HSE06-D3(BJ)//r2SCAN+rVV10 gives the reaction C2H5O* + H2 → EtOH + H* at a full inhibitor layer of ethanol (bound by EtOH + OH* → C2H5O* + H2O; 3.4 per nm²) on amorphous SiO2 surface bearing 4.1 OH groups per nm² (1.45 nm² surface unit cell) (remark: r2SCAN+rVV10 missed its lab check on layers' densities and losses; one patch of a glass that a learned potential made; the saddle covers only part of the step; the slab has a lower form) an activation energy from the adsorbed state of 2.24 eV and a transition-state energy relative to the separated reactants of 2.12 eV.